{"formula": "TaCo3", "sg": "R-3m", "case": "(0001) surface, 10.3 Å film", "xc": "EAM (force field)", "γ_surf [J/m^2]": 2.04}
{"formula": "copper", "sg": "No. 225", "case": "(110) surface, film thickness 7.5 Å", "xc": "PET-OMAD-S (machine-learned potential)", "γ_surf [J/m^2]": 1.96, "experimental value": "Cu (Fm-3m): mean surface energy = 1.67 J/m²"}